DFT results

Experimentally, bulk O2Si (phase not stated) has a band gap of 9.0 eV (300 K). With HSE06@PBE, we obtain for the (110) facet of orthorhombic tridymite (O2Si) (C2221) (film 4.4 angstroms in thickness) a calculated band gap of 7.24 eV.
Calculations on neutral Vac_In in zinc-blende InP (F-43m) (32-atom supercell) with PBEsol (remark: doubtful: the moment doesn't fit the electron count, so bands are partly filled on this k-mesh) yield a net spin moment of the cell of 1.888 μB and a largest spin moment on one atom of 0.144 μB.
Calculations on Ca12N4As3P (Pm) with PET-MAD-S 1.6 (machine-learned potential) yield a formation energy of -1.29 eV/atom.
Calculations on a neutral W-on-Mo antisite in WMoGeSi3 (P4mm) (24-atom cell) with WC yield a density of states within about 0.4 eV of the Fermi level of 0.159 states/eV per atom.
Calculations on a two-dimensional structure of BiI6Sb with WC yield an electron affinity of 4.09 eV.
With PET-OMat-S+D3(BJ) (machine-learned potential), we obtain for GePt2SiZr2 (R3m) (remark: without LO-TO splitting) a highest zone-center phonon of 294 cm-1.
With rev-vdW-DF2, we obtain for Br2GeLa2 (R-3m) a volume of 33.2 Å³/atom.
Calculations on a (110)-oriented CdHf surface (P4/nmm) (film 8.6 angstroms in thickness) with WC (remark: doubtful: it includes the strain energy of another functional's geometry) yield a surface energy of 1.56 J/m2.
Calculations on a two-dimensional structure of Bi2Sb4Se6Te3 (C2/m) (number of layers: 2) with PBE+D3 yield a calculated smallest direct gap of 0.535 eV.
With PBE, we obtain for ClCs2HgI5Pd (Fmm2) a mean distance from I to its nearest neighbour of 2.667 Å.
With PBE, we obtain for P4TlY3Zn (P-43m) a formation energy of -0.83 eV/atom.
With PBEsol, we obtain for AsCa4In4Sb3 (R3m) a bulk modulus of 40 GPa.